Calculated properties

With r2SCAN+D4, we obtain for SbCl3F2 (space group I-4) a m*e along the lightest axis of 0.56 m_0, an electron effective mass in the heaviest direction of 1.05 m_0, an electron DOS mass of 0.80 m_0, an interband spacing to the next-higher band at the electron band edge of 1.06 eV, a minimum energy separation to the next conduction band for states near the CBM of 0.91 eV and an absolute CBM offset between spin channels of 0.00 eV.

With DFT (r2SCAN), we obtain for Cd2Si2AsP3 (space group C2) a m*e along the lightest axis of 0.30 m_0, an electron effective mass in the heaviest direction of 0.64 m_0, an interband spacing to the next-higher band at the electron band edge of 0.56 eV, a minimum energy separation to the next conduction band for states near the CBM of 0.56 eV, an absolute CBM offset between spin channels of 0.00 eV and a smallest principal effective mass of holes of 0.22 m_0.